r²SCAN+rVV10 run on Tl2Ag2ThTe4 [C2/m, No. 12] finished: electron density-of-states effective mass = 0.81 m_e, N_C (300 K) = 1.8e+19 per cm³, CB1–CB2 separation = 0.73 eV, hole effective mass m_p* = 1.1 m_e, hole DOS mass m_dh = 1.3 m_e, valence band effective density of states N_v at room temperature = 3.6e+19 per cm³
DFT (r2SCAN) run on V4Mo2Al3 [C2/m] finished: resistivity–mean free path product along the worst axis = 24.5 ×10⁻¹⁶ Ω m²
DFT (r2SCAN) run on Y10Si6B [P-31m] finished: resistivity–mean free path product along the worst axis = 74.2 ×10⁻¹⁶ Ω m², transport spin polarisation = 36 %
DFT (r2SCAN) run on Y2Rh3IrSi4 [P-4m2, No. 115], recoil-free γ-ray resonance absorption by iridium-193 finished: Ir isomer shift relative to Ir metal = 0.18 mm/s
r²SCAN+rVV10 run on RbTlBr2 [P4/mmm, No. 123] finished: formation energy relative to the convex hull = 1 meV atom⁻¹, crystal binding energy relative to isolated atoms = 3.01 eV atom⁻¹, mass density = 5.82 g/cm^3, spin-orbit-corrected formation energy per atom = -1.424 eV atom⁻¹
DFT (r2SCAN) run on Ba2AgSi [Amm2, No. 38] finished: main component V_zz of the EFG tensor at Ag = -18.3 ×10²¹ V/m², η_Q(Ag) = 0.04, main component V_zz of the EFG tensor at Si = -1.82 ×10²¹ V/m², η_Q(Si) = 0.72
DFT (r2SCAN) run on NiIrIn2 [P4/mmm, No. 123] finished: D(E_F) with spin-orbit interaction = 0.32 per eV per atom
r²SCAN+U+rVV10 run on PbMnCl5 [C2/c] finished: electron density-of-states effective mass = 7.9 m_e, N_C (300 K) = 5.6e+20 per cm³, energy offset of the next same-spin conduction band = 2.19 eV, hole effective mass m_p* = 1.3 m_e, hole DOS mass m_dh = 1.4 m_e, valence band effective density of states N_v at room temperature = 4.4e+19 per cm³
r²SCAN+rVV10 run on K7O2I2Cl [I4/mmm, No. 139] finished: basal-plane hole effective mass = 1.4 m_e
DFT (r2SCAN) run on CrFe2Pt [I-4m2] finished: J_s = 0.60 T, spin polarization at E_F = -53 %
DFT (r2SCAN) run on Ti3MnRh2Al3 [P-62m, No. 189] finished: absorptive part ε_2 of the interband dielectric function averaged from 800 to 2500 nm = 25
r²SCAN+rVV10 run on C10H10N4NiS4 [C2/c] finished: electron occupation of the 3d subshell per nickel atom = 8.7, centroid of the occupied Ni 3d PDOS (E_VBM = 0) = -1.69 eV, electron occupation of the 2p subshell per carbon atom = 2.6, centroid of the occupied C 2p PDOS (E_VBM = 0) = -6.13 eV, electron occupation of the 2p subshell per nitrogen atom = 3.1, centroid of the occupied N 2p PDOS (E_VBM = 0) = -4.83 eV